Computed values

DD-RSH-CAM run on WAg2S4 (space group I-42m), +2% uniaxial deformation along [100] finished: calculated band gap = 2.5 eV
DFT (r2SCAN) run on TiSrSi2O7 (space group Cmcm) (remark: without LO-TO splitting) finished: maximum zone-center phonon frequency (no LO-TO splitting) = 1251 cm⁻¹